Formula & Space group & Functional & Remark & Magnetization M [Bohr magnetons per atom] \\
\hline
Co$_{3}$Se$_{4}$O$_{10}$Cl$_{2}$ & #12 & r²SCAN+U & - & 0.16 \\
BaSrOI2 & Ima2 & r2SCAN meta-GGA & - & 0.00 \\
FeCuBaS$_{3}$ & #40 & r2SCAN meta-GGA & - & 0.00 \\
AlLa$_{2}$Ge$_{2}$ & #38 & r2SCAN meta-GGA & the magnetic order is undecided & 0.11 \\
Cd$_{2}$SrAs$_{2}$ & #164 & r²SCAN+rVV10 & - & 0.00 \\
fluorite-type Al$_{2}$Cu & #225 & DFT (PBE) & - & 0.00 \\
CrKRb$_{2}$F$_{6}$ & #225 & DFT (PBE) & - & 0.30 \\
CoRbCl$_{3}$ & #194 & r²SCAN+rVV10 & - & 0.00 \\